Formula  Method  Remark  Result
body-centered cubic Na(110)/rhombohedral Zr3O(0001) junction  r2SCAN+rVV10  -  ideal work of separation (W_sep) 1.35 J m⁻²; smallest cross-interface atomic separation 3.38 Å; CPD -1.38 eV
orthorhombic TiSi(001)/tetragonal Ba2ZrO4(110) junction  r2SCAN+rVV10  this method failed a lab check: work of separation  ideal work of separation (W_sep) 1.50 J m⁻²
R-3m SnSb2Te4(0001) on Pbam Ca2SnO4(010)  r2SCAN+rVV10  -  ideal work of separation (W_sep) 0.455 J m⁻²; smallest cross-interface atomic separation 2.17 Å; interface dipole Δ 1.03 eV
cubic Laves phase PrMg2(100)/cubic TiN(100) junction  r2SCAN+rVV10  -  ideal work of separation (W_sep) 1.71 J m⁻²; smallest cross-interface atomic separation 2.12 Å; CPD 0.808 eV
F-43m BP(111)B on P63mc AlN(0001)A  r2SCAN+rVV10  -  ideal work of separation (W_sep) 4.79 J m⁻²; smallest cross-interface atomic separation 1.68 Å; interface dipole Δ 1.35 eV
rhombohedral RbSmSe2(10-14)/cubic AlP(110) junction  r2SCAN+rVV10  -  ideal work of separation (W_sep) 0.367 J m⁻²; smallest cross-interface atomic separation 2.32 Å; interface dipole Δ -1.31 eV
fcc Cu(100)/wolframite-type InNbO4(010) junction  r2SCAN+rVV10  this method failed a lab check: work of separation  ideal work of separation (W_sep) 1.45 J m⁻²
P21 Te2O5(001) on F-43m GaP(110)  r2SCAN+rVV10  -  ideal work of separation (W_sep) 1.29 J m⁻²; smallest cross-interface atomic separation 1.59 Å; interface dipole Δ 0.299 eV